With CHGNet 0.3.0 (machine-learned potential), we obtain for FeNi2Au (space group R-3m) (+1.5% biaxial strain in the (0001) plane, other dimensions held) an energy relative to the unstrained structure of 6.947 meV atom⁻¹ and a mean in-plane stress σ<sub>∥</sub> (positive = tensile) of 5.223 GPa.

Calculations on brookite titanium dioxide ([010]–[001] shear strain: +6.75%) with CHGNet 0.3.0 (machine-learned potential) yield an energy relative to the unstrained structure of 8.855 meV atom⁻¹ and a shear stress component of 3.854 GPa.